Calculated properties

compound & symmetry & system & functional & remark & result \\
\hline
Y2CoCuC & P4/mmm & - & DFT-PBEsol & without LO-TO splitting & highest Γ-point phonon frequency 837 cm⁻¹ \\
TaPt3 & Fmmm, No. 69 & - & DFT-HSE06 & - & density of states within about 0.4 eV of the Fermi energy 0.283 states/eV per atom; maximum phonon frequency at Γ (simulation cell) 187.2 cm⁻¹ \\
ordered Ga0.25Al0.75As0.5P0.25Sb0.25 & Pm, No. 6 & under biaxial strain of +0.5% in the (001) plane & DFT-HSE06 & - & first-shell As bond distance (max.) 2.518 Å; εzz (z normal to the (001) plane) -0.242 % \\
MgGaAlSeSTe2 & P1 & +0.5% biaxial strain in the (010) plane & GW (G₀W₀@r²SCAN) & - & theoretical smallest valence-to-conduction band gap at the same k-point 3.308 eV \\
Zr2HfNbSe8 & C2/m, No. 12 & - & vdW-DF & - & atomic volume 26.9 Å^3/atom \\
LaPdGe2Sn & I4mm, No. 107 & - & PET-OMat-S (machine-learned potential) & - & atomic volume 22.5 Å^3/atom \\
HfTiSi & Ima2, No. 46 & - & DFT-r2SCAN & without LO-TO splitting & highest Γ-point phonon frequency 394 cm⁻¹ \\
Co2MnNiB2 & Fmm2, No. 42 & +2.25% [001]/[100] shear strain & optB86b-vdW & - & density of states within about 0.2 eV of the Fermi energy 0.965 states/eV per atom; spin polarization near the Fermi level -38.92 %; largest atomic spin magnetic moment 2.629 μ_B \\
Zr2GaC & R-3m, No. 166 & - & DFT-PBEsol & - & elastic modulus C13 75.56 GPa; elastic modulus C33 214.9 GPa; elastic modulus C44 78.92 GPa; ħω_p (directional average) 4.082 eV; in-plane Drude plasma frequency 4.631 eV; unscreened plasma frequency along c 2.665 eV \\
BaAl3Si & I4mm, No. 107 & keeping the BaGa3Si lattice & DFT-r2SCAN & doubtful: two programs disagree under PBEsol & mean NN distance 2.741 Å \\
ordered Cd0.4Hg0.6S0.2Te0.8 & Cm, No. 8 & under uniaxial strain of -0.8% in the [010] direction & DFT-r2SCAN & - & first-shell Cd bond distance (max.) 2.860 Å; average lateral strain 0.273 % \\
SrBe2PAs & I4mm, No. 107 & - & DFT-PBEsol & doubtful & average ε∞ 13.18; orientationally averaged refractive index in the long-wavelength limit 3.630 \\
Bi3SbSe6 & Pm, No. 6 & - & HSE06+D3(BJ) & doubtful: it includes the strain energy of another functional's geometry & ΔE_mix vs. R-3m Bi2Se3 and R-3m Sb2Se3 0.618 meV per atom \\
EuMn2P2 & P-3m1, No. 164 & keeping the EuMn2As2 lattice & vdW-DF-cx+U & - & net magnetic moment μ 2.26 μB per atom \\
full-Heusler NbRu2Ga & - & - & DFT-HSE06 & - & lowest optical-branch frequency at the BZ center (negative for an imaginary mode) 199.0 cm⁻¹ \\
MgBi2Te4 & R-3m, No. 166 & +1.2% [0001]/[1-100] shear strain & HSE06+D3(BJ) & - & theoretical bandgap 0.92 eV \\
WO3 & Pm-3m & +3.6% biaxial strain in the (111) plane & SevenNet-l3i5 (machine-learned potential) & without LO-TO splitting & highest Γ-point phonon frequency 576 cm⁻¹ \\
ordered GaP0.5Sb0.5 & C2/m, No. 12 & - & DFT-HSE06 & - & density of states within about 0.2 eV of the Fermi energy 0.368 states/eV per atom; avg. Fermi velocity vF 10.00 10⁵ m/s \\
PbSnZn2Te4 & C2/m, No. 12 & - & DFT-PBEsol & - & density of states within about 0.2 eV of the Fermi energy 0.279 states/eV per atom; Hill-averaged shear modulus GH 18.75 GPa; isotropic Young's modulus in the Voigt–Reuss–Hill (VRH) scheme 50.31 GPa; Voigt-Reuss-Hill Poisson ratio ν_VRH 0.342; longitudinal wave velocity of the polycrystalline aggregate 3.241 km/s; transverse sound velocity vt of the polycrystalline aggregate 1.589 km/s \\
Ta6C5 & C2/m, No. 12 & under biaxial strain of -1% in the (001) plane & BEEF-vdW & - & theoretical bandgap 0.00 eV \\
Sc2AlN3 & Pmmm, No. 47 & - & DFT-PBEsol & without LO-TO splitting & highest Γ-point phonon frequency 730 cm⁻¹ \\
ZrPtPd2 & P4/mmm, No. 123 & - & DFT-HSE06 & doubtful: the average over energy may be far from the value at the Fermi level itself, and can even change the other way & density of states within about 0.2 eV of the Fermi energy 0.176 states/eV per atom; avg. Fermi velocity vF 4.368 10⁵ m/s \\
rutile-type RuO2 & - & (001) in-plane biaxial strain of -2.25%, no out-of-plane cell relaxation & DFT-HSE06 & - & density of states within about 0.2 eV of the Fermi energy 0.174 states/eV per atom; E_strain 21.85 meV per atom; average in-plane stress (σxx + σyy)/2 (tensile > 0) -16.05 GPa \\
NiAs2 & C2/c, No. 15 & - & DFT-r2SCAN & - & E_form -0.20 eV per atom \\